First-principles data

At the PBEsol level, AgCdSbS4 (I-4) shows a c33 of 37.40 GPa, a c44 of 16.93 GPa, a Poisson's ratio (Hill) of 0.308, a longitudinal sound speed in the polycrystalline material of 2.981 km s⁻¹, a polycrystalline transverse sound velocity of 1.571 km s⁻¹ and a ΘD (elastic) of 177.5 K. According to HSE06, MgPbZn2Se4 (I-42m) has a heat of formation of -0.82 eV atom⁻¹. According to LDA, cubic WAu (Pm-3m) (remark: without LO-TO splitting) has a highest phonon wavenumber at q = 0 (without LO–TO splitting) of 99 cm⁻¹. According to r2SCAN+D3(BJ), trigonal ordered Hf0.5Zr0.5SeTe (P-3m1) (-0.5% equibiaxial strain in (0001)) has an electronic density of states near the Fermi level (within about 0.4 eV) of 0.178 states/eV per atom, a total energy per atom referenced to zero strain of 0.544 meV atom⁻¹ and a half-trace of the in-plane stress tensor (compression negative) of -0.519 GPa. At the vdW-DF-C09 level, Ir2CoPdSi2 (P3m1) (-3% biaxial strain in the (0001) plane) shows an electronic density of states near the Fermi level (within about 0.4 eV) of 0.660 states/eV per atom, a spin polarization P close to the Fermi level of -31.49 % and a largest on-site spin moment of 1.314 Bohr magnetons. At the PBEsol level, cubic ErPdSb (F-43m) shows a magnetic moment per atom of 0.90 μB per atom. At the PET-OMAD-S (machine-learned potential) level, WZn6 (Fm-3m) shows a Voigt–Reuss–Hill shear modulus of 53.99 GPa, a VRH-averaged elastic modulus E of 139.1 GPa, a c11 of 157.3 GPa, a c12 of 85.49 GPa, a c44 of 71.00 GPa and a Poisson's ratio (Hill) of 0.288. At the LDA level, monoclinic Cs2HfF4Cl2 (C2/m) shows a heat of formation of -3.16 eV atom⁻¹. At the PET-OMat-S (machine-learned potential) level, Ga3PAs2 (I-4m2) shows a heat of formation of -0.35 eV atom⁻¹. At the v2-sregTM level, trigonal TaW4MoAs6 (P3m1) (+1.6% axial strain along [0001] at fixed cross-section) shows an electronic density of states near the Fermi level (within about 0.4 eV) of 1.038 states/eV per atom. According to LDA, rhombohedral PbZnS2 (R-3m) (pressure: 1.5 GPa) has a cell volume per atom of 19.3 Å³/atom. According to optB88-vdW, orthorhombic CrIr3Ru2 (Amm2) has an electronic density of states near the Fermi level (within about 0.2 eV) of 0.781 states/eV per atom. According to r2SCAN, trigonal ordered Mg0.125Hg0.875S0.5Se0.5 (P3m1) (+1.2% equibiaxial strain in (11-20)) has a cell volume per atom of 27.7 Å³/atom. According to r2SCAN, ZrAl3-type Pd3In (I4/mmm) (-0.5% biaxial strain in the (001) plane) (remark: doubtful: the average over energy may be far from the value at the Fermi level itself, and can even change the other way) has an electronic density of states near the Fermi level (within about 0.2 eV) of 0.360 states/eV per atom. At the r2SCAN level, orthorhombic CaLaAlSn (Amm2) shows an electronic density of states near the Fermi level (within about 0.2 eV) of 0.507 states/eV per atom, an average Fermi velocity of 3.250 10⁵ m/s, a Voigt–Reuss–Hill shear modulus of 29.84 GPa, a VRH-averaged elastic modulus E of 74.34 GPa, a Poisson's ratio (Hill) of 0.246 and a longitudinal sound speed in the polycrystalline material of 4.460 km s⁻¹. At the rev-vdW-DF2 level, rhombohedral ordered Zr0.5Ti0.5SeHBr (R3m) shows a cell volume per atom of 17.9 Å³/atom. At the r2SCAN+rVV10 level, hexagonal YAuPb (P6_3/mmc) (lattice parameters set to YCuPb values) shows an electronic density of states near the Fermi level (within about 0.2 eV) of 0.443 states/eV per atom. At the r2SCAN level, cubic NbCoCu4 (F-43m) (+1.5% equibiaxial strain in (001)) shows a total energy per atom referenced to zero strain of 5.480 meV atom⁻¹ and a half-trace of the in-plane stress tensor (compression negative) of 4.661 GPa. At the PET-OMat-S (machine-learned potential) level, monoclinic Ru2Nb2C3 (C2/m) (+1% equibiaxial strain in (010)) shows a total energy per atom referenced to zero strain of 2.240 meV atom⁻¹ and a half-trace of the in-plane stress tensor (compression negative) of 2.994 GPa. At the r2SCAN level, tetragonal Ir3Co4Rh (P4mm) (pressure: 4.5 GPa) shows a magnetic moment per atom of 1.12 μB per atom. At the AM05 level, cubic CeLi2In (Fm-3m) shows a cell volume per atom of 20.8 Å³/atom. According to PBEsol, Ba4Ti3Se10 (I4/mmm) has a calculated band-gap energy of 0.00 eV. At the SevenNet-0+D3(BJ) (machine-learned potential) level, Ba2Ag2ZnO2Se2 (I4/mmm) shows a cell volume per atom of 19.9 Å³/atom. According to r2SCAN, orthorhombic Cd3Be2Se5 (Imm2) has a bulk modulus B0 of 61 GPa.